First-principles data

Compound; Space group; Case; Functional; Result
LTO La₂CuO₄; -; -; r2SCAN+U; calculated band gap 1.69 eV
MnFeTi₂O₆; R3; (011̄5) surface plane; DFT (r2SCAN); surface energy 1.19 J/m²